Formula & System & Method & Remark & Mean bond length of Cl bound to 1 cation (at the polarization's negative face) [Å] & Mean Bader charge of Cl bound to 1 cation (at the polarization's negative face) [e] & Mean bond length of O bound to 2 cations (at the polarization's negative face) [Å] & Mean Bader charge of O bound to 2 cations (at the polarization's negative face) [e] & Mean bond length of O bound to 3 cations (at the polarization's negative face) [Å] & Mean Bader charge of O bound to 3 cations (at the polarization's negative face) [e] \\
\hline
unsupported (011) nanosheet comprising 8 cationic layers of orthorhombic Pca21-Hf$_{0.5}$Zr$_{0.5}$O$_{2}$ & polar axis c, Hf and Zr in alternate planes, with 1 HCl taken up on each face per 37 Å² cell & r2SCAN+rVV10 & not checked against measurements; it may have no barrier to the lower form; only metastable & 2.39 & -0.64 & 2.02 & -1.26 & 2.09 & -1.29 \\